Cs2LiYBi2 in Ibam by r2SCAN+rVV10 => nearest neighbours (Y–Bi) 3.08 Å, nearest neighbours (Li–Bi) 3.10 Å, nearest neighbours (Cs–Bi) 3.85 Å
Ca2Pt9Ga6 in P6/mmm by r2SCAN => nearest neighbours (Pt–Ga) 2.53 Å, nearest neighbours (Ca–Pt) 3.22 Å
TaAlCa2O6 in P4mm, No. 99 by r2SCAN => nearest neighbours (Al–O) 1.88 Å, nearest neighbours (Ta–O) 1.94 Å, nearest neighbours (Ca–O) 2.68 Å
Hf2Co2Ni in Immm by r2SCAN => nearest neighbours (Co–Co) 2.21 Å, nearest neighbours (Co–Ni) 2.44 Å, nearest neighbours (Hf–Co) 2.55 Å